* RbLiZnSe2 (I-4m2), Sb substituting for Se, 1 in 18: PBEsol net spin magnetisation per cell 1 μ_B, largest atomic spin magnetic moment 0.305 μ_B
* chalcopyrite CuBS2, Re replacing Cu, 1 in every 8 substituted: LDA (remark: doubtful: the moment doesn't fit the electron count, so bands are partly filled on this k-mesh) net spin magnetisation per cell 0.666 μ_B, largest atomic spin magnetic moment 0.344 μ_B
* L12 VPd3, Cd replacing vanadium, 1 in every 8 substituted: r2SCAN (remark: doubtful) net spin magnetisation per cell 9.37 μ_B
* CaCu3Sn4O12 (Im-3), S replacing O, 1 in every 24 substituted: PBEsol net spin magnetisation per cell 6 μ_B, largest atomic spin magnetic moment 0.608 μ_B
* zircon (ZrSiO4), Rh replacing Si, 1 in every 6 substituted: TM net spin magnetisation per cell 1 μ_B, largest atomic spin magnetic moment 0.574 μ_B
* Ga2S2Te (I41md), Bi substituting for S, 1 in 16: PBEsol net spin magnetisation per cell 1 μ_B, largest atomic spin magnetic moment 0.117 μ_B
* BN (F-43m), C substituting for N, 1 in 27: r2SCAN (remark: doubtful: the moment doesn't fit the electron count, so bands are partly filled on this k-mesh) net spin magnetisation per cell 0.777 μ_B, largest atomic spin magnetic moment 0.137 μ_B
* WAlO4 (C2/m), Sb substituting for W, 1 in 6: BEEF-vdW (remark: doubtful) net spin magnetisation per cell 0.000 μ_B, largest atomic spin magnetic moment 0.000 μ_B
* Ti3Ni4As4 (I-42m), Sn substituting for As (site 2 of 2), 1 in 12: r2SCAN net spin magnetisation per cell 0.994 μ_B, largest atomic spin magnetic moment 0.194 μ_B
* NaLiTa2S4 (P-3m1), neutral Li vacancy, 72-atom supercell: PBEsol (remark: doubtful) net spin magnetisation per cell 0.106 μ_B, largest atomic spin magnetic moment 0.003 μ_B
* Mg2Cd2Zn3O7 (R3m), neutral Cd vacancy (site 2 of 2), 42-atom supercell: OFR2 (remark: doubtful: the moment doesn't fit the electron count, so bands are partly filled on this k-mesh) net spin magnetisation per cell 1.786 μ_B, largest atomic spin magnetic moment 0.400 μ_B
* VSnS2Se2 (Cm), I replacing Se (next to 1 Sn and 2 V), 1 in every 12 substituted: HSEsol net spin magnetisation per cell 7 μ_B, largest atomic spin magnetic moment 1.673 μ_B
* Zn6S2Se3Te (P-4m2), neutral Zn vacancy (site 3 of 3), 24-atom cell: LDA (remark: doubtful) net spin magnetisation per cell 0.464 μ_B, largest atomic spin magnetic moment 0.096 μ_B
* Pb3CdS4 (Imm2), In replacing Pb (5-fold site), 1 in every 9 substituted: r2SCAN (remark: doubtful: the moment doesn't fit the electron count, so bands are partly filled on this k-mesh) net spin magnetisation per cell 0.854 μ_B, largest atomic spin magnetic moment 0.179 μ_B
* Ba3MgTaNbO9 (P3m1), neutral Ba vacancy (site 1 of 3), 30-atom supercell: r2SCAN+D3(BJ) net spin magnetisation per cell 2 μ_B, largest atomic spin magnetic moment 0.389 μ_B
* Sr2CaWN4 (Pmn2_1), neutral N vacancy (site 1 of 3), 32-atom supercell: r2SCAN+rVV10 net spin magnetisation per cell 1 μ_B
* K2NaAlP2 (Ibam), Sr replacing K, 1 in every 8 substituted: LDA (remark: doubtful) net spin magnetisation per cell 0.000 μ_B, largest atomic spin magnetic moment 0.000 μ_B
* Ru2CoAl3 (P4/nmm), neutral Ru-on-Al antisite (8-fold site), 24-atom cell: HSE06 (remark: doubtful) net spin magnetisation per cell 4.959 μ_B
* NaTl2MnCl6 (I4/m), Cd substituting for Na, 1 in 5: PBEsol net spin magnetisation per cell 21 μ_B, largest atomic spin magnetic moment 3.743 μ_B
* SrMnTeO6 (P312), neutral O interstitial, 27-atom supercell: r2SCAN+rVV10 net spin magnetisation per cell 9 μ_B, largest atomic spin magnetic moment 2.637 μ_B
* NaNbO3 (R3c), Hg substituting for Na, 1 in 8: MS-PBEl net spin magnetisation per cell 0.999 μ_B, largest atomic spin magnetic moment 0.444 μ_B
* YScInN3 (C2), Pb replacing In (site 1 of 2), 1 in every 6 substituted: r2SCAN+rVV10 net spin magnetisation per cell 1 μ_B, largest atomic spin magnetic moment 0.174 μ_B
* BPSe4 (I-4), neutral H interstitial, 30-atom cell: PBEsol net spin magnetisation per cell 1 μ_B, largest atomic spin magnetic moment 0.132 μ_B
* Sc2Ga2GeO8 (C2/m), neutral Sc interstitial, 26-atom supercell: r2SCAN+D3(BJ)-ATM net spin magnetisation per cell 1 μ_B, largest atomic spin magnetic moment 0.179 μ_B
* fergusonite-type europium tantalate, Cl replacing O (3-fold site), 1 in every 16 substituted: HSEsol net spin magnetisation per cell 25 μ_B, largest atomic spin magnetic moment 6.229 μ_B
* magnesium dioxide (Pa-3), Ti replacing Mg, 1 in every 16 substituted: r2SCAN+rVV10 net spin magnetisation per cell 2 μ_B, largest atomic spin magnetic moment 0.773 μ_B
* K2NiF4-type Ba2ZrO4, Ir replacing Zr, 1 in every 5 substituted: LDA net spin magnetisation per cell 1 μ_B, largest atomic spin magnetic moment 0.550 μ_B
* zinc blende mercury(II) sulfide, Pt replacing Hg, 1 in every 16 substituted: OFR2 (remark: doubtful: the moment doesn't fit the electron count, so bands are partly filled on this k-mesh) net spin magnetisation per cell 0.962 μ_B, largest atomic spin magnetic moment 0.392 μ_B
* β-gallium monoselenide (P6_3/mmc), Fe replacing Se, 1 in every 16 substituted: r2SCAN+rVV10 (remark: doubtful: the moment doesn't fit the electron count, so bands are partly filled on this k-mesh) net spin magnetisation per cell 3.128 μ_B, largest atomic spin magnetic moment 3.141 μ_B
* CsVF3 (Pm-3m), neutral F vacancy, 40-atom supercell: PBEsol net spin magnetisation per cell 1 μ_B, largest atomic spin magnetic moment 2.547 μ_B
* LiNbO3-type ZnTiO3 (R3c), Bi substituting for Ti, 1 in 8: SCAN+rVV10 net spin magnetisation per cell 1 μ_B, largest atomic spin magnetic moment 0.199 μ_B
* NaTl2AlF6 (Fm-3m), Hg substituting for Tl, 1 in 8: r2SCAN+D3(BJ) net spin magnetisation per cell 1 μ_B, largest atomic spin magnetic moment 0.555 μ_B